Computed values

InMe3 adsorbed on Cu(100), with half a layer of Cl in fourfold hollows (c(2×2)), non-dissociative adsorption, θ = 0.99 nm⁻²
functional: r2SCAN+rVV10
shortest interfacial In-Cl bond, adsorbate In to substrate Cl: 3.00 angstrom